DFT results

europium diselenide (space group I4/mcm, No. 140); optB88-vdW; V/N 26 Å³/atom
BaLa2In2S7 (space group Pbam, No. 55); HSE06; formation enthalpy -1.7 eV/atom